First-principles data

Crystal & Space group & Method & Result \\
\hline
Lu2Fe2O7 & Fd-3m & r²SCAN+U & reflectivity (450 nm) 21 %; reflectivity (550 nm) 15 %; reflectivity (633 nm) 15 %; reflectivity (650 nm) 16 % \\
FePd$_9$Sn$_2$ & P4/mmm & r2SCAN & site-resolved magnetic moment (Fe) 3.63 μB \\
Ca$_2$CoRhO$_6$ & P$\bar{1}$ & r²SCAN+U & N(E$_F$) 0.23 per eV per atom \\
potassium lead hexanitrocuprate(II) & Fmmm & r2SCAN & shear modulus μ 11.6 GPa; Young's modulus E 31.4 GPa; Poisson's ratio ν 0.35; density 3.45 g/cm³; inverse volume compressibility 34.3 GPa; universal anisotropy 3.1 \\